DFT results

At the DFT-PBEsol level, CrTa11 (Cmmm) shows a V/N of 17 A^3/atom.

At the r2SCAN-L level, Cu2Pt3Mo (P4/mmm) (biaxial ε∥ = +1%, (001) plane) shows a V/N of 14 A^3/atom.

According to MACE-MPA-0 (machine-learned potential), Pd5FeSb (P4/mmm) (uniaxially strained by -1.5% along [110]) has a V/N of 17 A^3/atom.

At the DFT-r2SCAN level, GaIn5Sb3As3 (Cm) shows a V/N of 31 A^3/atom.